Task: estimate the DD-PBE0 on HSE06 geometries result for In on Sn's site next to N on O's site in rutile SnO2 in P42/mnm (charge +3, spin 1/2, about C1 symmetry, nucleus: Sn with 6 O at 2.02 to 2.24 Å, 3.1 Å from the atom with the most spin) (remark: the isotropic part lacks core polarization).
Answer: ¹¹⁹Sn isotropic hyperfine parameter -194 MHz and axial component b of the tin-119 hyperfine tensor (A∥ = A_iso + 2b) -12.2 MHz